Calculated properties

A film with its surfaces parallel to the (100) planes of CaSn4Se6 (film thickness ~9 Å, plane indexed on the ordered lattice) was studied in BEEF-vdW, where its calculated VBM–CBM gap equals 0.00 eV.
Within hybrid DFT (HSE06), monoclinic SrZn3(100) (C2/m) (15.2-Å-thick slab) is found to have a calculated VBM–CBM gap of 0.00 eV.
orthorhombic BaYAgSSe2 (Cmcm) was studied in DFT (r2SCAN), where its calculated VBM–CBM gap equals 1.73 eV.
Within HSEsol, tetragonal Mg5STe4 (I-4m2) is found to have a calculated VBM–CBM gap of 2.91 eV.
Within HISS, the (010) surface of Ta2Co3Cu3 (Cm) (9.0 Å film) is found to have a calculated VBM–CBM gap of 0.00 eV.
Within MS-PBEl, a film with its surfaces parallel to the (100) planes of Zr2AlSi2 (thickness: approx. 8 Å, indexing: ordered cell, substitution: Sn for outermost Al) is found to have a calculated VBM–CBM gap of 0.00 eV.
Pd2Cu2Ag3 (Cm) was studied in DFT-PBEsol, where its calculated VBM–CBM gap equals 0.00 eV.
Within r2SCAN+rVV10, tetragonal IrRhCoAl3(110) (P4mm) (4.2-Å-thick slab) is found to have a calculated VBM–CBM gap of 0.00 eV.
Ag4In5 (C2/m) was studied in hybrid DFT (HSE06), where its calculated VBM–CBM gap equals 0.00 eV.
tetragonal Co5Ga4Al(101) (P4/mmm) (8.3-Å-thick slab) was studied in hybrid DFT (HSE06), where its calculated VBM–CBM gap equals 0.00 eV.
Within r2SCAN+SOC, Sc2Pd3Sn2 (R3m) is found to have a calculated VBM–CBM gap of 0.00 eV.
As measured, bulk Al2O3 (θ, C2/m) has a band gap of 7.4 eV. The (001) surface of θ-Al2O3 (C2/m) (10.9 Å film) was studied in PBEsol+D3(BJ), where its calculated VBM–CBM gap equals 2.89 eV.
Within HSEsol, tetragonal BaAg2GaGe(100) (P4/nmm) (4.5-Å-thick slab) is found to have a calculated VBM–CBM gap of 0.00 eV.
The (10-11) surface of SrMn2F6 (P-31m) (14.0 Å film) was studied in HISS, where its calculated VBM–CBM gap equals 5.50 eV.
Within hybrid DFT (HSE06), orthorhombic W2B3 (Imm2) is found to have a calculated VBM–CBM gap of 0.00 eV.
Within DFT (r2SCAN), tetragonal magnesium germanium arsenide (MgGeAs2) (I-42d) is found to have a calculated VBM–CBM gap of 1.19 eV.